Calculated properties

formula  system  functional  remark  ΔH_rxn at 298 K [kJ mol⁻¹]
ligand exchange between MoF5 and SiH3N(CH3)2 to give Mo(N(CH3)2)F4 and SiH3F in the gas phase  -  CCSD(T)//ωB97X-D3(BJ)  not checked against measurements  -152.6
the gas-phase ligand exchange SiH3N(CH3)2 + Ga(CH3)3 → SiH2(CH3)(N(CH3)2) + GaH(CH3)2  -  PBE0-D3(BJ)//ωB97X-D3(BJ)  not checked against measurements  -15.5
gas-phase reaction Mo(cyclo[CH2CHCHCHCHCHCH])(CO)2 + Si(OH)(OSiH3)3 → MoH(OSi(OSiH3)3)(cyclo[CH2CHCHCHCHCHCH])(CO)2  second reactant: a molecular model of a lone silanol; surface modeled: silica  r2SCAN-D4//ωB97X-D3(BJ)  not checked against measurements; the path may end in a higher isomer of the product  -84.5
protolytic elimination of HF from NbF5 + CH3SH to form Nb(CH3S)F4 in the gas phase  -  PBE0-D3(BJ)//ωB97X-D3(BJ)  the same calculation in ωB97M-V missed its lab check on transition metals' reaction enthalpies  47.2
the gas-phase protolysis SnCl4 + CH3SH → Sn(CH3S)Cl3 + HCl  -  PBE0-D3(BJ)//ωB97X-D3(BJ)  -  7.6
the gas-phase protolysis CuI + (CH3)2NNH2 → Cu(CH3N(CH3)NH) + HI  -  CCSD(T)//ωB97X-D3(BJ)  the same calculation in ωB97M-V missed its lab check on transition metals' reaction enthalpies  146.7
the gas-phase protolysis Al(N(CH3)2)3 + PH3 → Al(N(CH3)2)2(PH2) + HN(CH3)2  -  PBE0-D3(BJ)//ωB97X-D3(BJ)  -  26.4
protolytic elimination of HCl from SnHCl3 + H2 to form SnH2Cl2 in the gas phase  -  r2SCAN-D4//ωB97X-D3(BJ)  -  72.2